{"compound": "Ta2VPtN", "space_group": "P4/mmm", "method": "r²SCAN", "calculated band gap [eV]": 0.00}
{"compound": "ordered ScIn0.5Al0.5", "space_group": "P4/mmm", "method": "r²SCAN", "calculated band gap [eV]": 0.00}
{"compound": "Co5Pt6Cu", "space_group": "Cmmm", "method": "r²SCAN", "calculated band gap [eV]": 0.00}
{"compound": "BaZn3ScGaO7", "space_group": "P63mc", "method": "GW (G0W0 from r2SCAN)", "calculated band gap [eV]": 4.73}